DFT results

When the (11-20) surface of Cd3ZnS4 (R3m) (4.0 Å film) is calculated with BEEF-vdW, the calculated band gap is 2.24 eV.
When substitutional gallium on the zinc site (site 3 of 3) in CdZn<sub>5</sub>Te<sub>6</sub> (P-4m2) (on 1 of 10 sublattice sites) is calculated with BLYP+D3, the calculated widest gap near the Fermi level is 0.665 eV and the calculated gap between filled and empty levels is 0.000 eV.
We ran SOGGA on the (10-10) surface of Cs2ThI6 (P-3m1) (7.2 Å film) and found that its ionization potential is 5.56 eV.
When a neutral indium-site vacancy in ZrCoZnIn (F-43m) (relative to the pure elements, supercell of 32 atoms) is calculated with MACE-MPA-0 (machine-learned potential), the defect formation energy is 0.48 eV.
We ran PBEsol on Ti<sub>2</sub>Fe<sub>2</sub>Co<sub>7</sub>Au (Cm) (small pair separation) (remark: doubtful) and found that its density of states within about 0.4 eV of the Fermi level is 1.144 states/eV per atom, its spin polarisation near the Fermi level is -54.79 %, its net spin moment of the cell is 26.05 μB, its largest spin moment on one atom is 2.826 μB and its interaction energy of the pair (negative for attraction) is -0.053 eV.
We ran r²SCAN on Ca<sub>2</sub>NH (calcium nitride hydride) (R-3m) and found that its calculated widest gap near the Fermi level is 2.344 eV and its calculated gap between filled and empty levels is 2.344 eV.
When La<sub>3</sub>AlO (Pm-3m) is calculated with r²SCAN, the volume is 25.5 Å³ per atom.
When Sn4Ge4SeS3Te4 (Cm) is calculated with r2SCAN+rVV10, the hole mass (harmonic mean over directions) is 0.261 m_e and the energy of mixing from SnGeSTe and SnGeSeTe in the Pm structure is 3.129 meV/atom.